Sr2RuTaO6 [P21/c]; r²SCAN; ΔHf: -2.8 eV/atom
Bi12ZnO20 [I23]; r²SCAN+rVV10; ΔHf: -1.3 eV/atom
Be49C17N10 [F-43m]; r²SCANh; ΔHf: -0.6 eV/atom
Ba3YIn2O4 [P-421m]; r²SCAN; ΔHf: -2.4 eV/atom